Computed values

Crystal, Space group, Functional, Remark, ω_max(Γ) [1/cm]
rubidium potassium mercury telluride RbKHgTe, F-43m, HSE, without LO-TO splitting, 94
tungsten manganese aluminum boride WMn2AlB4, Pmmm, MACE-MPA-0 (machine-learned potential), without LO-TO splitting, 826
TiV4Cr, F-43m, PET-OMat-S (machine-learned potential), without LO-TO splitting, 393
Fe3TlCd2 intermetallic, P4/mmm, r²SCAN, without LO-TO splitting, 205
lutetium scandium silicide LuScSi, I4/mmm, MACE-MPA-0 (machine-learned potential), without LO-TO splitting, 264
thallium copper titanium sulfide TlCuTiS3, P2_1/m, PET-OMAD-S (machine-learned potential), without LO-TO splitting, 342
iridium silicide IrSi2, C2/m, MACE-MPA-0 (machine-learned potential), without LO-TO splitting, 460
Na6PO5Br, F-43m, MACE-MPA-0 (machine-learned potential), without LO-TO splitting, 941
zirconium titanium tin selenide Zr2TiSn2Se10, P3m1, PET-MAD-S 1.6+D3(BJ) (machine-learned potential), without LO-TO splitting, 283
La4ZnAg5 intermetallic, Amm2, PET-MAD-S 1.6 (machine-learned potential), without LO-TO splitting, 171
Al3Cu2NiZrSc2, Amm2, GGA-PBEsol, without LO-TO splitting, 322
Pu2Pt2In intermetallic, P4/mbm, GGA-PBEsol, not the ground state; without LO-TO splitting, 137
Fe2Sr3O4I2, I4/mmm, GGA-PBEsol, without LO-TO splitting, 480
mercury zinc telluride Hg3Zn4Te7, Cm, GGA-PBEsol, without LO-TO splitting, 184
NbRb2Br2I4, C2/m, SevenNet-0 (machine-learned potential), without LO-TO splitting, 225
calcium indium chloride CaInCl3, R3m, PET-OMAD-S (machine-learned potential), without LO-TO splitting, 265